Simulation summary

Calculations on monoclinic Al1 O4 V1 (C2/m, monoclinic) with r2SCAN meta-GGA yield an average self-force constant of Al of 315 N/m, an average self-force constant of V of 630 N/m and an average self-force constant of O of 281 N/m.
Calculations on orthorhombic Cd4 S3 Se1 (Pmn21, orthorhombic) with r2SCAN+rVV10 yield an average self-force constant of Cd of 96 N/m, an average self-force constant of Se of 122 N/m and an average self-force constant of S of 127 N/m.
Calculations on Cu2HgSiSe3S (Cm) with r2SCAN meta-GGA yield an average self-force constant of Cu of 59 N/m, an average self-force constant of Hg of 64 N/m, an average self-force constant of Si of 228 N/m, an average self-force constant of Se of 140 N/m and an average self-force constant of S of 152 N/m.
Calculations on Cr2F7 (Imma) with r2SCAN+U yield an average self-force constant of Cr of 506 N/m and an average self-force constant of F of 164 N/m.
With r2SCAN+rVV10, we obtain for trigonal Br9 Cs3 Sb2 (P-3m1, trigonal) an average self-force constant of Cs of 15 N/m, an average self-force constant of Sb of 131 N/m and an average self-force constant of Br of 43 N/m.
With r2SCAN meta-GGA, we obtain for tetragonal As2 Ir2 La1 (P4/nmm, tetragonal) an average self-force constant of La of 107 N/m, an average self-force constant of Ir of 166 N/m and an average self-force constant of As of 181 N/m.
Calculations on monoclinic Ga1 Rb1 S2 (C2/c, monoclinic) with r2SCAN+rVV10 yield an average self-force constant of Rb of 32 N/m, an average self-force constant of Ga of 190 N/m and an average self-force constant of S of 131 N/m.
Calculations on sigma-phase Ta2Al with r2SCAN meta-GGA yield an average self-force constant of Ta of 204 N/m and an average self-force constant of Al of 157 N/m.
Calculations on SrMgCo(PO4)2 (P-1) with r2SCAN+U yield an average self-force constant of Sr of 104 N/m, an average self-force constant of Mg of 153 N/m, an average self-force constant of Co of 189 N/m, an average self-force constant of P of 1005 N/m and an average self-force constant of O of 334 N/m.
Calculations on Cd2ZnO3 (Imm2) with r2SCAN meta-GGA yield an average self-force constant of Cd of 148 N/m, an average self-force constant of Zn of 158 N/m and an average self-force constant of O of 167 N/m.
With r2SCAN meta-GGA, we obtain for tetragonal As1 O5 Ta1 (P4/n, tetragonal) an average self-force constant of Ta of 550 N/m, an average self-force constant of As of 787 N/m and an average self-force constant of O of 291 N/m.
Calculations on tetragonal Bi2 I1 La1 O4 (P4/mmm, tetragonal) with r2SCAN meta-GGA yield an average self-force constant of La of 190 N/m, an average self-force constant of Bi of 179 N/m, an average self-force constant of O of 127 N/m and an average self-force constant of I of 38 N/m.